DFT results

When a vacant C site in 4H-carborundum (4H polytype, charge +1, spin 1/2, on the quasi-cubic site of C, about Cs symmetry, nucleus: C with 4 Si at 1.85 to 1.90 Å, 1.85 Å from the atom with the most spin, mean of 2 alike) is calculated with DD-PBE0 on HSE06 geometries, the isotropic HFCC for ¹³C is 21.7 MHz, the dipolar part of the ¹³C hyperfine interaction, (A∥ − A<sub>iso</sub>)/2 is 3.20 MHz and the net unpaired spin inside the atomic Voronoi polyhedron is 0.034 electrons.